First-principles data

RPBE run on Mo, vacancy-mediated gallium diffusion on the molybdenum sublattice, path: the lowest for long-range travel (remark: the same calculation in PBEsol missed its lab check) finished: lowest eigenvalue of the saddle-point elastic dipole tensor relative to the orientation-averaged ground state (positive for lattice expansion) = -3.8 eV, middle eigenvalue of ΔP = P_saddle − ⟨P_ground state⟩, with ⟨ ⟩ the average over orientations (positive for lattice expansion) = 1.0 eV, largest principal value of the saddle-point elastic dipole tensor relative to the orientationally averaged ground-state dipole tensor (positive for lattice expansion) = 2.7 eV
rev-vdW-DF2 run on *SiClCH3 → *SiCH3 + *Cl over Ru(0001) (remark: not checked against measurements) finished: ΔEr (each adsorbed species calculated separately) = -0.77 eV
DLPNO-CCSD(T)/CBS//B3LYP-D4 plus ωB97M-V/SMD solvation run on formation of P(O)F(OH)2 and Si(OH)4 from HF and Si(OH)3(OP(O)(OH)2) in an aqueous medium, non-ionized species at 1 mol·L⁻¹ in pure water, solvent not modeled explicitly (remark: checked against only a few measurements; the continuum hydrates HF too weakly) finished: ΔG_rxn at 25 °C = -13.4 kJ mol⁻¹
PBEsol ΔSCF on r2SCAN+rVV10 geometries run on silanol-terminated SiO2 (α-cristobalite, (101) face) with 4.9 single ≡Si–OH sites per nm², O atom (in C2H8HfInO3; bonded to H and Hf; accepting an H bond from O) of the adsorbed product of the step Hf-O-H* + InMe3 → Hf-O-InMe2* + CH4 (earlier: HfCl4 binds at O-H and loses Cl as HCl, then H2O replaces the grafted group's Cl with OH, releasing HCl (three times)), at a coverage of 0.61/nm² (remark: not checked against measurements; the product may have lower forms) finished: O 1s BE shift from O with 2 bonded H neighbors in H2O vapor = -2.20 eV
ωB97X-D3(BJ) run on CuCl + N2O → CuOCl + N2 (O transfer, gas phase) finished: transition-state entropy at 298 K and 1 bar (relative to the separated reactants, triplet path, step 2 of 2) = -99.6 J/(mol K), zero-point contribution to the transition-state enthalpy (relative to the separated reactants, triplet path, step 2 of 2) = -10.0 kJ/mol
r2SCAN+rVV10 run on Si(111) with one F bonded to every outermost Si atom, etch step (*Si)3SiF + Cl(g) → (*Si)2SiClF + *Si• (Cl• breaking the Si-Si back bond), 1.15 nm^2 surface supercell (remark: its electronic state is in doubt; the saddle may be that of another motion) finished: zero-point correction to the activation barrier (from an intermediate) = -0.02 eV
RPBE + defect scattering theory run on Al3Hf [No. 139], Cl replacing Al, 2b sublattice of Al, Strukturbericht D0_22 (remark: not checked against measurements) finished: isotropic average of the dilute-limit defect resistivity per at.% = 20.2 μΩ cm per at.%
harmonic transition-state theory on RPBE//rev-vdW-DF2 run on reaction TiCpCl3* + H* → TiCpCl2* + HCl* on Si-terminated C49-TiSi2(021) (axes a < c < b) (remark: only an estimate, as no saddle converged) finished: log10 of the forward reaction rate per site in s⁻¹ at unit coverages and 200 °C = 4.0, log10 of the forward reaction rate per site in s⁻¹ at unit coverages and 300 °C = 5.6, log10 of the forward reaction rate per site in s⁻¹ at unit coverages and 400 °C = 6.7
r2SCAN-D4/SMD//B3LYP-D4 with no outer waters run on aqueous conversion of [Cd(OH)2(H2O)3] (distorted square pyramidal, singlet) to [Cd(OH)2(H2O)2] (seesaw, singlet), balanced with H2O(l) (remark: not checked against measurements) finished: standard Gibbs energy difference (products − reactants) at 25 °C = -0.5 kJ mol⁻¹
r2SCAN+rVV10 run on a-Al2O3 (7.2 OH/nm²), reaction O-H* + MoCl5 → O-MoCl4* + HCl at a full inhibitor layer of benzenethiol (bound by PhSH + OH* → C6H5S* + H2O; 2.7 per nm²), less one molecule per cell,, simulation cell cross-section 1.11 nm² (remark: one patch of a glass that a learned potential made; the slab has a lower form) finished: net Bader charge of the reacting O atom at the TS = -1.33 e, net Bader charge of the reacting H atom at the TS = 0.48 e, net Bader charge of the reacting Mo atom at the TS = 2.12 e, net Bader charge of the reacting Cl atom at the TS = -0.52 e
PBE0-D3(BJ)//ωB97X-D3(BJ) run on gas-phase ligand-exchange reaction SiHCl3 + BCl3 → SiCl4 + BHCl2 (remark: not checked against measurements) finished: enthalpy of activation at 298 K (singlet pathway, from separated reactants) = 100.4 kJ mol⁻¹
PBEsol on rescaled r2SCAN geometries run on AlRu [Pm-3m, #221], freestanding 1.04 nm thick membrane with (100) surface orientation, made, thickness 7 atomic layers, two Al-terminated surfaces, plus an ordered top-side Cl adlayer, areal density 5.6 at./nm², T = 300 K, I ∥ [011] (remark: not checked against measurements) finished: ballistic conductance per unit width = 10.8 G₀/nm, ballistic conductance per unit cross-sectional area = 0.807 ×10¹⁵ S/m², ballistic conductance per area normalized to the bulk value = 0.589, conductivity ratio σ/σ_bulk assuming equal, constant relaxation times = 0.488, ballistic conductance relative to the clean film along the same crystal direction = 1.03
hybrid DFT (HSE06) run on amorphous HfO2 film on amorphous Al2O3, O atom (bonded to 1 Al at 1.70 Å and 1 Hf at 1.90 Å with an angle of 148°; 5.2 Å from the defect's centre; 0.6 Å into the amorphous Al2O3 from the interface) at interstitial H (charge -1; 0.1 Å into the amorphous HfO2 from the interface) in a stack (remark: one small model of the interface; includes a wider rearrangement of the stack) finished: ground-state intrinsic atomic orbital (IAO) charge on the oxygen atom = -0.79 e
a collision-limit estimate on PBE0-D3(BJ) run on gas-phase reaction [ScCl3]2 → 2 ScCl3 (remark: not checked against measurements) finished: log10(k∞,max/s⁻¹) at 200 °C = -3.2, log10(k∞,max/s⁻¹) at 300 °C = 0.6, log10(k∞,max/s⁻¹) at 400 °C = 3.3
r2SCAN molecular dynamics run on bare Pt(111), one impact of a neutral 6.8 eV Xe atom, incident at 45° from the normal, on a line that passes 0.88 Å from Pt at the top and 1.29 Å from Pt at the top, slab at 0 K, depths below the host's highest atom, negative above it (remark: one trajectory, not a mean) finished: kinetic energy (KE) of the substrate atoms at a simulation time of 119.5 fs = 0.90 eV, kinetic energy (KE) of the substrate atoms at a simulation time of 143 fs = 2.32 eV, kinetic energy (KE) of the substrate atoms at a simulation time of 202.8 fs = 1.47 eV, kinetic energy (KE) of the substrate atoms at a simulation time of 232.1 fs = 1.17 eV, kinetic energy (KE) of the substrate atoms at a simulation time of 261.4 fs = 1.26 eV, kinetic energy (KE) of the substrate atoms at a simulation time of 320.4 fs = 1.61 eV
r2SCAN+rVV10//rev-vdW-DF2 run on reaction 8/7 MoSi2(s) + MoCl4(g) → 3/7 Mo5Si3(s) + SiCl4(g) (remark: this method missed its lab check, putting depositions too far uphill) finished: electronic reaction energy ΔEr = -2.03 eV, Gibbs free energy of reaction at 200 °C and 1 bar partial pressure of each gas = -1.86 eV, Gibbs free energy of reaction at 300 °C and 1 bar partial pressure of each gas = -1.82 eV, Gibbs free energy of reaction at 400 °C and 1 bar partial pressure of each gas = -1.79 eV